DFT results

| Compound | Symmetry | Theory | Result |
|---|---|---|---|
| AlTiSe3 | Cmc21 | r2SCAN+rVV10 | crystal density 4.44 g/cc; formation energy with respect to competing phases 44 meV per atom; cohesive energy per atom 4.49 eV atom⁻¹; DOS at the Fermi level 0.24 per eV per atom |
| CdAl3Sb5 | P222_1 | r2SCAN+rVV10 | crystal density 4.64 g/cc; formation energy with respect to competing phases 64 meV per atom; cohesive energy per atom 3.06 eV atom⁻¹ |
| HfSbSiSe6 | P-1 | r2SCAN+rVV10 | crystal density 5.55 g/cc; formation energy with respect to competing phases 42 meV per atom; cohesive energy per atom 4.11 eV atom⁻¹; DOS at the Fermi level 0.19 per eV per atom |
| PrAuSbAs | P4/nmm | r2SCAN meta-GGA | crystal density 9.29 g/cc; formation energy with respect to competing phases 76 meV per atom; DOS at the Fermi level 0.14 per eV per atom |
| Be2ZrTiO6 | R-3 | r2SCAN meta-GGA | crystal density 4.28 g/cc; formation energy with respect to competing phases 146 meV per atom; cohesive energy per atom 6.67 eV atom⁻¹ |
| CoSiTe4 | P2/m | r2SCAN+rVV10 | crystal density 6.75 g/cc; formation energy with respect to competing phases 80 meV per atom; cohesive energy per atom 3.39 eV atom⁻¹; DOS at the Fermi level 0.42 per eV per atom |
| Sc2Ag3Ge3 | Imma | r2SCAN meta-GGA | crystal density 7.18 g/cc; formation energy with respect to competing phases 46 meV per atom; cohesive energy per atom 3.94 eV atom⁻¹; DOS at the Fermi level 0.42 per eV per atom |
| Cu2PF | P-1 | r2SCAN+rVV10 | crystal density 5.56 g/cc; formation energy with respect to competing phases 91 meV per atom; cohesive energy per atom 4.00 eV atom⁻¹; DOS at the Fermi level 0.24 per eV per atom |
| CdSn2As2 | P2_1 | r2SCAN+rVV10 | crystal density 5.67 g/cc; formation energy with respect to competing phases 26 meV per atom; cohesive energy per atom 3.00 eV atom⁻¹; DOS at the Fermi level 0.00 per eV per atom |
| CeFe2BeB5 | Imm2 | r2SCAN meta-GGA | crystal density 6.17 g/cc; formation energy with respect to competing phases 105 meV per atom; cohesive energy per atom 5.72 eV atom⁻¹; DOS at the Fermi level 0.32 per eV per atom |
| L12 Mn3Ge | Pm-3m | r2SCAN meta-GGA | crystal density 7.13 g/cc; formation energy with respect to competing phases 21 meV per atom; DOS at the Fermi level 0.54 per eV per atom |
| Sr2ZnO2(SeO4) | Pca2_1 | r2SCAN meta-GGA | crystal density 4.54 g/cc; formation energy with respect to competing phases 21 meV per atom; cohesive energy per atom 4.49 eV atom⁻¹ |